A neutral As-on-Ge antisite (site 2 of 2) in Ge3As4 (P31c, trigonal) (in the germanium-rich limit, using a cell of 28 atoms) was studied in MACE-MPA-0 (machine-learned potential), where its ΔE_f equals 0.14 eV.
Within PBEsol, a neutral Te vacancy defect in PtPdSTe (Pmm2, orthorhombic) (cell size N_atoms = 32) is found to have a DOS within ~0.4 eV of E_F of 0.313 states/eV per atom.
Within PBEsol, ordered In0.5Al0.5P0.5As0.5 (P3m1, trigonal) is found to have a theoretical widest band gap in the vicinity of the Fermi level of 0.799 eV and a theoretical HOMO-LUMO energy gap ΔE_HL of 0.799 eV.
The (11-20) surface of wurtzite GaAs (P63mc) (10.1 Å film) was studied in PBE, where its average nearest-neighbor distance ⟨d_NN⟩ equals 2.474 Å, its distance between the top and bottom atomic planes of the slab equals 8.542 Å and its min. internuclear distance equals 2.443 Å.